We ran PET-OMat-S (machine-learned potential) on ordered CdSnS0.5Te1.25Se0.25 (space group No. 10) and found that its lowest optical phonon frequency at Γ (imaginary shown as negative) is -62.19 1/cm.

We ran MACE-MPA-0 (machine-learned potential) on AlCuV (space group No. 107) and found that its lowest optical phonon frequency at Γ (imaginary shown as negative) is 158.4 1/cm.

We ran rVV10 on C34H42N6NiS4 (space group P-1) (remark: doubtful: the cell isn't fully relaxed) and found that its lowest optical phonon frequency at Γ (imaginary shown as negative) is 34.61 1/cm.

We ran MACE-MPA-0 (machine-learned potential) on BiNb2S6 (space group No. 12) (remark: doubtful: it relaxed to a cell whose proportions differ from the given one's by over 8%) and found that its lowest optical phonon frequency at Γ (imaginary shown as negative) is -36.98 1/cm.

When NaUO3 (space group Pm-3m) is calculated with LDA+U (remark: doubtful), the lowest optical phonon frequency at Γ (imaginary shown as negative) is -92.28 1/cm.

When Ge2Te7Ti2 (space group No. 12) is calculated with PET-OMat-S (machine-learned potential), the lowest optical phonon frequency at Γ (imaginary shown as negative) is -45.65 1/cm.

When CaSiN2 (space group P4/nmm) is calculated with DFT (PBEsol), the lowest optical phonon frequency at Γ (imaginary shown as negative) is 179.3 1/cm, the strong-absorption edge at α = 10 × 10⁴ cm⁻¹ is 3.163 eV, the power reflection coefficient at 589 nm is 18.95 %, the optical constant n at 589 nm is 2.541, the extinction coefficient at 589 nm is 0.041 and the optical constant n at 193 nm is 2.642.

When Ga3Hf2 (space group No. 2) is calculated with PET-MAD-S 1.6 (machine-learned potential), the lowest optical phonon frequency at Γ (imaginary shown as negative) is 47.12 1/cm.

When GePb4Se2Te3 (space group No. 107) is calculated with DFT (PBEsol), the lowest optical phonon frequency at Γ (imaginary shown as negative) is -82.04 1/cm.

When La2GeBr2 (space group P-3m1) is calculated with PET-OMAD-S+D3(BJ) (machine-learned potential) (remark: doubtful: it relaxed to a cell whose proportions differ from the given one's by over 8%), the lowest optical phonon frequency at Γ (imaginary shown as negative) is 70.69 1/cm.

We ran PET-OMAD-S+D3(BJ) (machine-learned potential) on AuCaCuGeS4 (space group No. 5) and found that its lowest optical phonon frequency at Γ (imaginary shown as negative) is 41.11 1/cm.

When Al2BaO8V2 (space group No. 147) is calculated with SevenNet-l3i5 (machine-learned potential), the lowest optical phonon frequency at Γ (imaginary shown as negative) is 73.82 1/cm.